{"compound": "triclinic C₁₆H₂₄Mn₃N₂₂O₁₀", "space_group": "P1̄", "method": "HSE06", "computed energy band gap [eV]": 2.50}
{"compound": "orthorhombic CdSr₃O₄", "space_group": "Cmmm", "method": "HSE06", "computed energy band gap [eV]": 3.55}
{"compound": "orthorhombic PtBa₅Sb₂", "space_group": "Pnma", "method": "HSE06", "computed energy band gap [eV]": 0.00}
{"compound": "AgHfO(AsO4)", "space_group": "C2/c", "method": "HSE06", "computed energy band gap [eV]": 3.71}
{"compound": "monoclinic SnTiZr₂O₈", "space_group": "P2", "method": "HSE06", "computed energy band gap [eV]": 4.62}
{"compound": "tetragonal ordered Hg₀.₅Cd₀.₂₅Zn₀.₂₅S", "space_group": "I4̄2m", "method": "HSE06", "computed energy band gap [eV]": 1.37}
{"compound": "tetragonal Cu₂CaGeSe₄", "space_group": "I4̄2m", "method": "HSE06", "computed energy band gap [eV]": 1.77}
{"compound": "ZrPd5Al4", "space_group": "P4/mmm", "method": "r²SCAN", "computed energy band gap [eV]": 0.00}
{"compound": "NiAu2GaO6", "space_group": "C2/c", "method": "HSE06", "computed energy band gap [eV]": 2.22}
{"compound": "burpalite (ZrCaNa₂Si₂O₇F₂)", "method": "HSE06", "computed energy band gap [eV]": 6.74}
{"compound": "monoclinic Rh₃MgO₆", "space_group": "P2/m", "method": "HSE06", "computed energy band gap [eV]": 0.00}
{"compound": "RaCrS3", "space_group": "P63/mmc", "method": "HSE06", "computed energy band gap [eV]": 0.00}
{"compound": "triclinic C₁₈H₂₀CdN₆O₈", "space_group": "P1̄", "method": "HSE06", "computed energy band gap [eV]": 4.03}
{"compound": "hexagonal In₃IrLa₈", "space_group": "P6₃mc", "method": "r²SCAN", "computed energy band gap [eV]": 0.00}
{"compound": "Li2MgPuO4", "space_group": "I-4m2", "method": "HSE06", "computed energy band gap [eV]": 3.73}
{"compound": "monoclinic InBiSe₂", "space_group": "C2/m", "method": "HSE06", "computed energy band gap [eV]": 0.00}